Computed values

Calculations on columbite-type O2Sn with r²SCAN yield a CBM effective mass of 0.21 m_e. Experimentally, O2Sn (P42/mnm) has an electron mass of 0.3 m_e (density-of-states).
Calculations on KLaO6SnZr (P-42c, No. 112) with GGA-PBEsol yield a CBM effective mass of 0.54 m_e.
With r2SCAN+D3(BJ), we obtain for BrCl3Sn (Pmn21, No. 31) a CBM effective mass of 0.82 m_e.
Calculations on CdHg2MgTe4 (I-42m, No. 121) with HSE yield a CBM effective mass of 0.08 m_e.